Calculated properties

4-layer WSe2 with AbA BcB AbA BaB stacking, stacking listed bottom to top, anions in uppercase / r2SCAN+rVV10 (remark: not checked against measurements) / valence band maximum relative to the vacuum above (at Γ): -5.063 eV / share of the valence band maximum on layer 1 from the bottom: 12 % / share of the valence band maximum on layer 2 from the bottom: 46 % / share of the valence band maximum on layer 3 from the bottom: 35 % / share of the valence band maximum on layer 4 from the bottom: 7 % / conduction band minimum relative to the vacuum above (at 0.53 of the way from Γ to K): -3.787 eV
Ru [P63/mmc], solute Mo on the (0001) surface, unreconstructed, with the B step (close-packed, with a triangular microfacet), on the vicinal (01-19) surface with terraces 10.5 Å wide on average, between A and B steps in turn, one Mo per 8.1 Å of step / r2SCAN+rVV10 on rescaled PBEsol geometries (remark: not checked against measurements) / binding energy to the step (from its best terrace site to its best step site, positive if it gathers at steps): 0.17 eV / change in the step energy per length (on moving the Mo from the terrace to the step): -21 meV/Å / log10 of the ratio of its best step site's occupancy to its best terrace site's (dilute Boltzmann estimate at 25 °C): 2.9 / log10 of the ratio of its best step site's occupancy to its best terrace site's (dilute Boltzmann estimate at 200 °C): 1.8 / log10 of the ratio of its best step site's occupancy to its best terrace site's (dilute Boltzmann estimate at 400 °C): 1.3